Computed values

crystal & space group & case & method & arithmetic mean of the Voigt and Reuss shear moduli [GPa] & modulus of elasticity (Hill average) [GPa] & second-order elastic constant C$_{11}$ [GPa] & second-order elastic constant C$_{12}$ [GPa] & second-order elastic constant C$_{13}$ [GPa] \\
\hline
CaZnO2 & P3m1 & at 0.5 GPa & GGA-PBE & 23.18 & 64.15 & 127.4 & 74.58 & 76.51 \\